{"compound": "fluorinated In2O3(111) (bixbyite) with 3.4 μ-F per nm²", "system": "recoil ejection of O from the surface, kick along the outward normal to the O atom, which has 3 O-In bonds to the surface and lies 0.63 Å below the highest atom, 1.78 nm² cell at 0 K, one trajectory after a recoil of 6.958 eV", "method": "r2SCAN molecular dynamics", "spin moment inside the atomic spheres of the oxygen at 5.99 fs [μB]": 0.00, "spin moment inside the atomic spheres of the oxygen at 12.8 fs [μB]": 0.00, "spin moment inside the atomic spheres of the oxygen at 20.12 fs [μB]": 0.63, "spin moment inside the atomic spheres of the oxygen at 31.84 fs [μB]": 1.22, "spin moment inside the atomic spheres of the oxygen at 46.86 fs [μB]": 1.34, "spin moment inside the atomic spheres of the oxygen at 67.73 fs [μB]": 1.43}
{"compound": "a Ga vacancy near the interface of Al2SiO5 on GaN(0001)", "system": "6.1 Å into the GaN from interface 1, the Ga face, (0001), of GaN against Al2SiO5, at a site bonded to 4 N, Fermi level at the VBM of GaN, against α-Ga", "method": "HSE", "remark": "one site in one model; the defect moves or rebonds away from this site; not converged with the cell's size; an unsure charge correction; a hybrid's energy for a metal is a doubtful reference; not checked against measurements", "E_f (q = +4) [eV]": 4.12}
{"compound": "reaction Rh(EtCp)(chd)* → Rh(cyclo[CH2CHCHCHCHCH])(EtCp)* + H* on Rh(211) precovered with 11.2 H per nm²", "system": "1.78 nm² cell, chd: 1,3-cyclohexadiene", "method": "harmonic transition-state theory on r2SCAN+rVV10//rev-vdW-DF2", "remark": "the same calculation in rev-vdW-DF2 missed its lab check on clean surfaces' barriers; the barrier may be far too high, as the path may not begin at the reactant's lowest pose; only an estimate, as no saddle converged; the slab's lower magnetic state isn't used; may be too fast, as any rise to the separated fragments isn't counted; further bonds break past the saddle", "log₁₀ of the forward rate constant kf (s⁻¹) at 200 °C": 4.9, "log₁₀ of the forward rate constant kf (s⁻¹) at 300 °C": 6.4, "log₁₀ of the forward rate constant kf (s⁻¹) at 400 °C": 7.5, "log10(sr) at 300 °C, with sr the reactive sticking coefficient without blocking by the layer": 0.0}
{"compound": "solid phase of Fe(C11H16N)2", "system": "molecular crystal, space group P21212, 2 formula units per primitive cell", "method": "r2SCAN-D4//rev-vdW-DF2", "remark": "the same calculation in rev-vdW-DF2 missed its lab check on differences between like compounds", "magnitude of the static lattice energy (vibrations neglected) [kJ mol⁻¹]": 118.8, "ΔH_sub(298 K) [kJ mol⁻¹]": 115.3, "D4 dispersion contribution to the static sublimation energy [kJ mol⁻¹]": 83.3}
{"compound": "H/Si0.5Ge0.5(100)-(2×1) at a coverage of one H on each dimer atom", "system": "etch step Cl2(g) → Cl (on a further Ge) + Cl (on a further Si), with the surface's Si-Ge parted (the first reaction of Cl2 near the Ge-Si back bond of (*Ge)(*Si)(*SiH)GeH), at a site with one Ge that starts bonded to H at 1.54, Si at 2.40, Si at 2.46 and Ge at 2.44 Å, 1.22 nm² cell", "method": "transition-state theory on r2SCAN+rVV10", "remark": "this method missed its lab check on barriers; another bond may react more easily; one random arrangement of the alloy", "log base 10 of the number of barrier crossings per second per open site from the gas at 25 °C and 1 Torr": 0.5, "log base 10 of the number of barrier crossings per second per open site from the gas at 250 °C and 1 Torr": 1.3, "log base 10 of the number of barrier crossings per second per open site from the gas at 600 °C and 1 Torr": 1.9, "decadic logarithm of the barrier-crossing rate constant in s⁻¹ from the adsorbed state at 25 °C": 5.6, "decadic logarithm of the barrier-crossing rate constant in s⁻¹ from the adsorbed state at 250 °C": 8.3, "decadic logarithm of the barrier-crossing rate constant in s⁻¹ from the adsorbed state at 600 °C": 9.8}
{"compound": "a Si vacancy near the interface of SiO2 on the polar faces of 4H-SiC", "system": "0.7 Å into the 4H-SiC from interface 1, the Si face, (0001), of 4H-SiC against SiO2", "method": "HSE", "remark": "one site in one model; a metastable level; the defect moves or rebonds away from this site; includes a wider rearrangement of the stack; its rebonding leaves an atom further out short of a bond; a broken-symmetry spin state; this method missed its lab check", "0/-1 CTL referenced to the 4H-SiC VBM [eV]": 2.51}
{"compound": "Mo(110) with no preadsorbed species", "system": "band of the Ta-Cl stretch of Cl bonded to Mo and Ta (mixed with the symmetric Mo-Cl stretch of Cl bonded to three Mo; one mode per cell) at the reacting site after the step TaCl5 → TaCl4* + Cl*, 1.1 nm² cell", "method": "r2SCAN+rVV10", "remark": "such values missed their lab check in r2SCAN+rVV10; the product may have lower forms", "harmonic frequency [cm⁻¹]": 302}
{"compound": "structurally distorted (100)-oriented cubic TaN with a bare surface", "system": "Si atom (bonded to 4 F, and to N and Ta of the surface) of intact adsorbed SiF4, coverage 0.65 per nm²", "method": "RPBE ΔSCF on r2SCAN+rVV10 geometries", "remark": "not checked against measurements; the thin slab distorts; the surface is metastable, as it has a lower form; partly dissociated, with a bond stretched by over 18%; the slab is probably too thin, so it may be 0.4 eV off", "work-function-corrected Si 2p3/2 binding energy shift vs. Si with 4 bonded F neighbours in SiF4 vapour (Φ of the adsorbate-free surface added) [eV]": -5.86}
{"compound": "reaction TiCl4* → TiCl3* + Cl* on Al-terminated γ-TiAl(110) precovered with 3.7 CH3CH(CH2)CH3 per nm²", "system": "1.37 nm² cell", "method": "harmonic transition-state theory on RPBE//rev-vdW-DF2", "remark": "the layer rearranges into a higher form than its reference, and a lower one may exist; the barrier may be too high, as the path starts above the reactants' lowest state; the surface itself rearranges; may include a further rebuilding of the surface; may be too fast, as any rise to the separated fragments isn't counted; the reactant is unbound in this method, so this means little", "log₁₀ of the forward rate constant kf (s⁻¹) at 200 °C": 12.5, "log₁₀ of the forward rate constant kf (s⁻¹) at 300 °C": 12.7, "log₁₀ of the forward rate constant kf (s⁻¹) at 400 °C": 12.9}
{"compound": "Ga-Zn-O in the amorphous phase (Ga:Zn at. ratio 1:5)", "system": "Zn atom (bonded to 3 O and 1 H; to 4 O without the defect; 1.68 Å from the defect) at an O vacancy with one H 2.1 Å away (charge -1; as H on metal; the missing O was bonded to 1 Ga and 2 Zn; the metals nearest to the vacant site are Ga at 1.4 Å, Zn at 1.7 Å, Zn at 1.7 Å, Zn at 2.9 Å and Ga at 3.2 Å)", "method": "HSE06 on r2SCAN geometries", "remark": "such values missed their lab check; a learned potential made the glass; metals trap two of the electrons, and in HSE06 such forms are almost never as stable as charge +1; the sign means little, as η is near 1", "nuclear quadrupole coupling constant C_Q of ⁶⁷Zn [MHz]": -21.4}
{"compound": "amorphous-phase ZrO2", "system": "one triplet O2 molecule, at one cell's lowest site, centred 1.92 Å from the nearest atom of the undisturbed glass, closest contact O to Zr 2.37 Å, at rest", "method": "r2SCAN+rVV10", "remark": "a learned potential made the glass; the search can miss sites where the gas takes an electron or reacts", "net molecular charge (Bader) [e]": -0.20, "molecular spin population as a fraction of that of the isolated molecule": 0.90, "length of the intramolecular bond (r_intra) [angstrom]": 1.238, "maximum displacement d_max of any glass atom [angstrom]": 0.54, "glass deformation energy E_def [eV]": 0.43}
{"compound": "aluminum nitride", "space_group": "P63mc", "system": "brittle cleavage along a (10-10) sheet of Zn solutes occupying Al lattice sites, wurtzite structure, 1.62 Zn per nm² or 1 per 4 primitive cells of the plane, neutral cell, cut between atomic planes 1.79 Å apart, with Al and N outermost on both sides", "method": "r²SCAN", "remark": "on a k-mesh that may miss the band edges", "calculated bandgap at a rigid opening displacement of 0.25 Å [eV]": 0.43, "calculated bandgap at a rigid opening displacement of 0.45 Å [eV]": 0.50, "calculated bandgap at a rigid opening displacement of 0.65 Å [eV]": 0.44, "calculated bandgap at a rigid opening displacement of 0.9 Å [eV]": 0.36, "calculated bandgap at a rigid opening displacement of 1.4 Å [eV]": 0.39, "calculated bandgap at a rigid opening displacement of 2.2 Å [eV]": 0.50}
{"compound": "elementary step Al(N(CH3)2)2(EtCp)(ads) → Al(N(CH3)2)2(ads) + EtCp(ads) on NiAl(100) (Al termination)", "method": "harmonic transition-state theory on optB88-vdW//rev-vdW-DF2", "remark": "the same calculation in rev-vdW-DF2 missed its lab check on barriers; the barrier may be far too high, as the path may not begin at the reactant's lowest pose; an earlier saddle may be higher; no saddle was found on the path", "log10 kb (s⁻¹ per site, unit coverages) at 300 °C": 5.6, "log10 of the reactive sticking coefficient at 300 °C": 0.0}
{"compound": "aqueous H2O2 oxidizing the Si-Si bond of the silicon model cluster SiH3-SiH3", "system": "4 further explicit waters, etchant at 1 mol/L, multistep oxidation", "method": "ωB97M-V/SMD//B3LYP-D4", "remark": "this method missed its lab check", "gas-phase electronic energy component of the Gibbs free energy of activation at 25 °C [kJ mol⁻¹]": 108.6, "ΔΔG‡_solv (continuum model, 25 °C) [kJ mol⁻¹]": -23.2, "ZPE correction to the activation free energy at 25 °C [kJ mol⁻¹]": -3.9, "thermal correction to ΔH‡ at 25 °C (ZPE not included) [kJ mol⁻¹]": 0.5, "entropic contribution (−TΔS‡) to the Gibbs free energy of activation at 25 °C [kJ mol⁻¹]": 44.9}
{"compound": "rhombohedral antimony tritelluride", "space_group": "R-3m", "system": "P interstitial defect", "method": "HSE", "distance between P and its nearest neighbor Te in the +1 charge state [angstrom]": 2.42}
{"compound": "bare monoclinic WO3(001)", "system": "ordered monolayer of the carboxylic acid C12H25NO2 (R-COOH → RCOO* + H*, R = 11-aminoundecyl, H* on a surface anion), 1.84 molecules per nm², 1 per cell", "method": "r2SCAN+rVV10 on rev-vdW-DF2 geometries", "remark": "not checked against measurements; protons moved, so the layer isn't quite the equation's product", "average reaction energy per adsorbate (uncoated surface and gas as reference, negative = favourable) [eV]": -2.25}